## TcLaNa₁₃KSi₄O₂₀ (I4̄)
HSE06 results
calculated band gap E_g: 1.99 eV